Crystal & Space group & Functional & Formation energy [eV/atom] \\
\hline
Zn26SnO27 & F-43m & DFT-HSE06 & -1.49 \\